DFT results

(110)-oriented W2NbTa surface [P4/mmm], 6.8 Å thick film | HSE06 | E_vac − EF: 4.88 eV
FeLa [R-3m], Zr replacing La, sublattice concentration 1/14 | PBEsol | lattice parameter a: 3.925 Å | unit-cell parameter c: 20.82 Å | mean dopant-site bond length (CN = 6): 2.720 Å | per-atom volume change ΔV/V0: -2.626 %
ZrSeTe [P21/m], sheet, 2 layers | r²SCAN+D3(BJ) | cleavage energy: 0.35 J/m^2
CuNi2Ru [R3m] | r²SCAN+rVV10 | mean atomic volume: 11.6 Å³/atom
BaNiZnGe2 [F222] | PBEsol | Debye characteristic temperature from elastic data: 240.8 K
Ag7Au2 [C2/m] | PBEsol | bulk elastic modulus: 130 GPa
Co3Ni4Al7 [Pm], neutral Co-on-Ni antisite (site 1 of 4), 28-atom cell | r2SCAN (remark: doubtful: the cells may be in different spin or electronic states, so their differences needn't come from the stated change) | D(E) averaged from about 0.4 eV below to about 0.4 eV above EF: 0.351 states/eV per atom
D019 Ir3Mo, Sb replacing Mo, sublattice concentration 1/6 | HSE06 | D(E) averaged from about 0.4 eV below to about 0.4 eV above EF: 0.449 states/eV per atom
(110)-oriented PdTa surface [P4/mmm], 7.9 Å thick film | HSE06 | E_vac − EF: 4.22 eV
Rh6Sc2B [Fm-3m] | PBEsol | ΔHf: -0.77 eV/atom
(110)-oriented Y2SbTe surface [P4/mmm], 9.2 Å thick film | r²SCAN+SOC (remark: doubtful) | D(E) averaged from about 0.2 eV below to about 0.2 eV above EF: 0.367 states/eV per atom
MgLaCuGa2 [I-4m2], Pb substituting for Mg, 1 in 5 | r2SCAN | lattice parameter a: 4.326 Å | unit-cell parameter c: 11.03 Å | mean dopant-site bond length (CN = 4): 2.725 Å | per-atom volume change ΔV/V0: 0.971 %
(10-10)-oriented Rh2MoTi3 surface [P-3m1], 11.3 Å thick film | HSE06 (remark: doubtful: it includes the strain energy of another functional's geometry) | γ_surf: 2.74 J/m^2
AuBa2O2Cl [R-3m] | AM05 | mean atomic volume: 25.7 Å³/atom
(10-10)-oriented Ti3Hf3Ge2Si surface [P-62m], 18.1 Å thick film | optB88-vdW (remark: doubtful: it includes the strain energy of another functional's geometry) | γ_surf: 2.30 J/m^2
Rh2BaF12 [P-1] | rVV10 | maximum site-projected spin moment: 0.988 μB